Computed values

We ran MACE-MPA-0 (machine-learned potential) on Hf4TaW3Si4 (I-42m) (-2.25% biaxial strain in the (001) plane) (remark: without LO-TO splitting) and found that its maximum zone-center phonon frequency (no LO-TO splitting) is 358 cm^-1.
When C49 TiSi2 is calculated with DFT-HSE06 (remark: without LO-TO splitting), the maximum zone-center phonon frequency (no LO-TO splitting) is 476 cm^-1.